B3PW91 gives a neutral S-on-Se antisite (site 3 of 3) in Cd7ZnS5Se3 [P3m1] (48-atom cell) a calculated largest eigenvalue gap in the neighborhood of the Fermi level of 1.962 eV and a calculated HOMO-LUMO energy gap ΔEHL of 1.962 eV.
PET-OMAD-S (machine-learned potential) predicts that a neutral vacancy on the Sr sublattice (V_Sr) in orthorhombic SrInSn₄ [Immm, no. 71] (supercell size: 24 atoms, reference: pure elements) has a defect formation enthalpy ΔHf of 2.66 eV.
MS-PBEl predicts that orthorhombic YTiPd₆ [Pmm2, no. 25] has a mean density of states in a window of roughly ±0.4 eV centred on EF of 0.485 states/eV per atom.
MACE-MPA-0 (machine-learned potential) gives tetragonal Ti₂Pd₃Ag [P4/mmm, no. 123] a frequency of the lowest Γ-point optical mode (negative values denote imaginary frequencies) of 59.81 cm^-1.
PET-MAD-S 1.6 (machine-learned potential) predicts that rhombohedral Sr₄S₃ [R3̄m, no. 166] has a cell volume per atom of 31.8 Å³/atom.
TPSS gives a Sr substitutional on Ca (Sr_Ca) in hexagonal CaPtAs [P6̄m2, no. 187] (doped with 12.5% strontium) (remark: doubtful) a mean density of states in a window of roughly ±0.4 eV centred on EF of 0.396 states/eV per atom.
PBEsol gives a neutral C vacancy (site 3 of 4) in SnSi7C8 [C2] (48-atom cell) (remark: doubtful: the cell isn't fully relaxed) a calculated largest eigenvalue gap in the neighborhood of the Fermi level of 1.277 eV and a calculated HOMO-LUMO energy gap ΔEHL of 0.000 eV.
optPBE-vdW predicts that rhombohedral Y₈Pt₃PSe₄ [R3̄m, no. 166] has a mean density of states in a window of roughly ±0.4 eV centred on EF of 0.636 states/eV per atom.
SevenNet-l3i5 (machine-learned potential) gives a neutral F vacancy in NaMgCuF6 [P312] (27-atom cell, from the pure elements) a defect formation enthalpy ΔHf of 1.72 eV.
r2SCAN predicts that orthorhombic Fr₃KBr₃Cl [Amm2, no. 38] (remark: doubtful) has a directional harmonic mean hole mass ⟨1/mh*⟩⁻¹ of 1.388 m0.
PBEsol predicts that orthorhombic NiBiTe [Pmn2₁, no. 31] has a mean density of states in a window of roughly ±0.2 eV centred on EF of 0.591 states/eV per atom, a GH of 36.24 GPa, an aggregate Young's modulus Y (VRH) of 95.49 GPa, a Poisson's ratio νH in the Hill approximation of 0.317, a polycrystalline longitudinal sound velocity of 3.741 km/s and a speed of sound (shear waves, polycrystal) of 1.935 km/s.
PBEsol predicts that the hexagonal Mg₂RuIn(0001) surface [P6₃/mmc, no. 194] (12.5 Å thick film) has a mean density of states in a window of roughly ±0.2 eV centred on EF of 0.702 states/eV per atom.
mBEEF predicts that the tetragonal Mg₂NiAg(110) surface [P4/mmm, no. 123] (19.5 Å thick film) (remark: doubtful: it includes the strain energy of another functional's geometry) has a specific surface energy of 1.10 J m-2.
MACE-MPA-0 (machine-learned potential) predicts that Y3NiZn2 [P2/m] has a B0 of 62 GPa.
r2SCAN predicts that Pb3ZnSTeSe2 [Amm2] (remark: doubtful: the cell and its end members may not have kept one structure) has a mixing enthalpy with respect to Amm2 Pb₃ZnSTe₃ and Amm2 Pb₃ZnSSe₃ of 29.29 meV atom⁻¹.
mBEEF predicts that Sc3CoIn2 [P4/mmm] has a mean density of states in a window of roughly ±0.4 eV centred on EF of 0.450 states/eV per atom, a spin polarization around the Fermi energy of -12.91 % and a highest spin moment of any atom of 1.437 Bohr magnetons.
HSE06 gives B substituting for C in Ti3PtC2 [P63/mmc] (1 in 16) a substitution energy of 1.29 eV.
r2SCAN predicts that Cd substituting for Al in PtPdAgAl [P4mm] (1 in 8) has a mean density of states in a window of roughly ±0.4 eV centred on EF of 0.256 states/eV per atom.
r2SCAN gives a (001) film of Y5AuTe4 (about 9 Å thick (on the ordered crystal's own axes), with In for the outermost Y) an E_vac − EF of 4.04 eV.
HSE06 predicts that a neutral P-on-N antisite (P_N) (site 2 of 2) in orthorhombic Ga₂Al₂N₃P [Cmm2, no. 35] (32-atom simulation cell) has an average outward breathing displacement of the defect's nearest neighbours of 0.305 Å and a max. displacement of host atoms of 0.313 Å.
SevenNet-0 (machine-learned potential) predicts that a neutral Rh vacancy in ZrRhAl5 [P4/mmm] (28-atom cell, from the pure elements) has a defect formation enthalpy ΔHf of 3.06 eV.
r²SCAN+SOC gives the cubic TiAuAl(110) surface [F4̄3m, no. 216] (6.4 Å thick film) an E_vac − EF of 4.23 eV.
PET-OMAD-S+D3(BJ) (machine-learned potential) predicts that Al substituting for Cu (site 1 of 2) in kesterite Cu2ZnSnSe4 [I-4] (1 in 8) has a substitution energy of -0.20 eV.
r²SCAN+SOC predicts that the monoclinic Y₆P₅As(010) surface [C2/m, no. 12] (6.0 Å thick film) has a mean density of states in a window of roughly ±0.2 eV centred on EF of 0.337 states/eV per atom.